Simulation summary

transition-state theory on optB88-vdW//r²SCAN+rVV10 predicts that the reaction BuSH → SBu* + H* (by S-H scission, with the H going to the surface's O; BuSH = butanethiol) on (2×2) oxygen-covered Ru(0001) surface (¼ ML in threefold hcp sites) (10 Pa gas pressure, 1.01 nm² cell) (remark: r2SCAN+rVV10 missed its lab check on sticking probabilities) has a lg(k/s⁻¹) for the reaction starting from the adsorbed state, 250 °C of 8.7.

r²SCAN-D4/SMD//B3LYP-D4 with no outer waters gives the aqueous conversion of [NiF2(OH)(H2O)3]⁻ (distorted octahedral, triplet) to [NiF2(OH)(H2O)]⁻ (tetrahedral, triplet) (water gained or lost referenced to the liquid) (remark: not checked against measurements) a ΔG°(25 °C) of 21.6 kJ/mol.